Calculations on BIn3N8Y4 (P3m1, no. 156) (at 5 GPa) with PBEsol (remark: doubtful: the gap is so narrow that the bands may be inverted) yield a harmonic mean of the directional hole effective masses of 4.362 m₀.
Calculations on C6H4N2Se (P2_1/c, no. 14) (at 3 GPa) with rVV10 (remark: doubtful) yield a harmonic mean of the directional hole effective masses of 3.510 m₀.
Calculations on AlCl6Cs2Tl (Fm-3m, no. 225) (-1.5% biaxial strain in the (111) plane) with r2SCAN yield a harmonic mean of the directional hole effective masses of 1.292 m₀, an E_strain of 1.276 meV/atom and a half-trace of the in-plane stress tensor (compression negative) of -0.368 GPa.
With r2SCAN, we obtain for Ca2CrO6V (C2/m, no. 12) (remark: doubtful) a harmonic mean of the directional hole effective masses of 2.821 m₀.
With HLE17, we obtain for BaIn2O6Sn (R-3, no. 148) (remark: doubtful) a harmonic mean of the directional hole effective masses of 3.088 m₀.
With PBEsol, we obtain for Pb4Se2SnTe3 (Imm2, no. 44) (+3% biaxial strain in the (010) plane) a harmonic mean of the directional hole effective masses of 0.126 m₀, an E_strain of 19.04 meV/atom and a half-trace of the in-plane stress tensor (compression negative) of 2.725 GPa.
With TASK, we obtain for Al4As4SZn (R3m, no. 160) (-2.4% biaxial strain in the (0001) plane) a harmonic mean of the directional hole effective masses of 0.393 m₀.
With GLLB-SC, we obtain for GeH4 (I-43m, no. 217) (remark: doubtful) a harmonic mean of the directional hole effective masses of 1.616 m₀.